A two-dimensional (2D) nanosheet of Br2 F1 K1 Sn1 [P2₁/m] (2 layers) was studied in rVV10, where its orientationally averaged effective hole mass (harmonic average) equals 0.922 m₀.
Within TM, CaBiO2I [Cmcm] (remark: doubtful) is found to have an orientationally averaged effective hole mass (harmonic average) of 0.822 m₀.